DFT results

## nitrogen replacing a dangling-bond germanium atom back-bonded to three germanium atoms close to the Ge(001)–GeO2 interface, depth in Ge = 1.4 Å, relative to interface 2
HISS results
remark: one site in one model; shallow levels aren't counted
stable charge state q for EF = EV (Ge): 0.00 e
q(EF = EC), Ge: -2 e